amorphous InGaZnO4 of low density (5.24 g/cm³), Ga atom (bonded to 4 O at 1.83 to 1.85 Å), defect-free, quenched sample 6
functional: r2SCAN with semicore states
remark: such values missed their lab check; a learned potential made the glass
nuclear quadrupole coupling constant C_Q of ⁷¹Ga: -15.7 MHz

amorphous multicomponent oxide with In, Ga and Zn cations in a mole ratio of 1:3:2, Ga atom (bonded to 4 O at 1.84 to 1.94 Å), quenched structure 3, no defects
functional: r2SCAN with semicore states
remark: such values missed their lab check; a learned potential made the glass
nuclear quadrupole coupling constant C_Q of ⁷¹Ga: 35.9 MHz

amorphous Ga$_2$O$_3$, Ga atom (bonded to 4 O at 1.83 to 1.89 Å) (the higher in coupling of 2 such), quenched structure 2, no defects
functional: r2SCAN with semicore states
remark: such values missed their lab check; a learned potential made the glass
nuclear quadrupole coupling constant C_Q of ⁷¹Ga: 19.8 MHz

amorphous multicomponent oxide with In, Ga and Zn cations in a mole ratio of 2:1:1, Ga atom (bonded to 4 O at 1.83 to 1.86 Å), quenched structure 5, no defects
functional: LAK on r2SCAN geometries
remark: such values missed their lab check; a learned potential made the glass
nuclear quadrupole coupling constant C_Q of ⁷¹Ga: 8.1 MHz

amorphous multicomponent oxide with In, Ga and Zn cations in a mole ratio of 2:1:2, Ga atom (bonded to 5 O at 1.88 to 2.04 Å), quenched structure 1, no defects
functional: LAK on r2SCAN geometries
remark: such values missed their lab check; a learned potential made the glass
nuclear quadrupole coupling constant C_Q of ⁷¹Ga: 13.6 MHz

amorphous multicomponent oxide with In, Ga and Zn cations in a mole ratio of 1:2:1, Ga atom (bonded to 5 O; 3.52 Å from the defect) at interstitial H (charge +1; as a hydroxyl; nearest metals Ga at 2.5 Å, Ga at 2.5 Å, In at 2.6 Å, Ga at 2.9 Å and Ga at 3.3 Å)
functional: HSE06 on r2SCAN geometries
remark: such values missed their lab check; a learned potential made the glass; the sign means little, as η is near 1
nuclear quadrupole coupling constant C_Q of ⁷¹Ga: -10.3 MHz

amorphous oxide of Ga and Zn in the atomic ratio 1:5, Ga atom (with a share of the trapped electrons; neighbours O at 1.81, 1.87 and 1.90 Å; nearest metal Zn at 2.40 Å; 4.15 Å from the defect) at interstitial H (charge -1; as a hydroxyl; nearest metals Zn at 2.2 Å, Ga at 2.3 Å, Zn at 2.5 Å, Zn at 2.6 Å and Zn at 2.7 Å)
functional: r2SCAN
remark: such values missed their lab check; a learned potential made the glass; metals trap two of the electrons, and in HSE06 such forms are almost never as stable as charge +1; includes a lasting rearrangement of the glass
nuclear quadrupole coupling constant C_Q of ⁷¹Ga: 21.2 MHz
η$_Q$: 0.72

amorphous In-Ga oxide (In:Ga = 1:1), Ga atom (bonded to 5 O at 1.85 to 2.35 Å), defect-free, quenched sample 2
functional: HSE06 on r2SCAN geometries
remark: such values missed their lab check; a learned potential made the glass
nuclear quadrupole coupling constant C_Q of ⁷¹Ga: -24.3 MHz

amorphous multicomponent oxide with In, Ga and Zn cations in a mole ratio of 3:2:1, Ga atom (bonded to 4 O; 3.92 Å from the defect) at an O vacancy holding one H (charge -1; as H on metal; the missing O was bonded to 3 In and 1 Ga; nearest metals Ga at 2.0 Å, In at 2.3 Å, In at 2.3 Å, In at 2.8 Å and Zn at 3.5 Å)
functional: r2SCAN
remark: such values missed their lab check; a learned potential made the glass; it may ionize in a larger cell; metals trap two of the electrons, and in HSE06 such forms are almost never as stable as charge +1; includes a lasting rearrangement of the glass
nuclear quadrupole coupling constant C_Q of ⁷¹Ga: 13.1 MHz
η$_Q$: 0.73

amorphous multicomponent oxide with In, Ga and Zn cations in a mole ratio of 2:2:1, Ga atom (bonded to 4 O at 1.84 to 1.91 Å), quenched structure 2, no defects
functional: r2SCAN with semicore states
remark: such values missed their lab check; a learned potential made the glass
nuclear quadrupole coupling constant C_Q of ⁷¹Ga: 16.8 MHz

amorphous oxide of In and Ga in the atomic ratio 3:1, Ga atom (with a share of the trapped electrons; neighbours O at 1.85, 1.89 and 1.90 Å; nearest metal In at 2.50 Å; 2.46 Å from the defect) at interstitial H (charge -1; as a hydroxyl; nearest metals Ga at 2.5 Å, Ga at 2.5 Å, In at 2.5 Å, In at 2.6 Å and In at 2.7 Å)
functional: HSE06 on r2SCAN geometries
remark: such values missed their lab check; a learned potential made the glass; metals trap two of the electrons, and in HSE06 such forms are almost never as stable as charge +1
nuclear quadrupole coupling constant C_Q of ⁷¹Ga: -21.1 MHz
η$_Q$: 0.78